NaAlSiO4 (Pc)
functional: r2SCAN+rVV10
remark: without LO-TO splitting
top zone-centre optical mode: 1070 1/cm

Rb4MgZnO4 (#23)
functional: DFT (r2SCAN)
heat of formation: -1.63 eV per atom

Pb5Ti6O15(SeO3)2 (#166)
functional: hybrid DFT (HSE06)
calculated smallest direct gap: 3.00 eV
calculated Eg (with SOC): 2.93 eV

VSiN3 (#9)
functional: DFT (r2SCAN)
total magnetic moment per atom: 0.00 Bohr magnetons per atom